Simulation summary

HSE06 ΔSCF on r2SCAN geometries gives an O atom (neighbours Ga at 1.84 Å (which has 4 O), Ga at 1.85 Å (4 O), In at 2.16 Å (5 O); 2.94 Å from the defect) at an O vacancy (charge 0; the missing O was bonded to 2 Ga and 1 Zn; nearest metals Zn at 1.4 Å, Ga at 1.7 Å, Ga at 2.8 Å, Ga at 3.6 Å and In at 3.7 Å) in low-density amorphous InGaZnO$_{4}$ (5.24 g/cm³) (remark: not checked against measurements; a learned potential made the glass) an O 1s chemical shift in binding energy, referenced to the average of all O sites in the defect-free film of 0.69 eV.

HSE06 ΔSCF on r2SCAN geometries gives the vacancy–B complex ($\mathrm{V_{O}}$–$\mathrm{B_{Si}}$) in alpha-quartz silica (charge +1, atom: O with 1 B at 1.35 Å and 1 Si at 1.60 Å, 1.4 Å from the defect) (remark: such values missed their lab check; an unsure alignment) an O 1s binding energy shift with respect to the pristine bulk of 0.69 eV.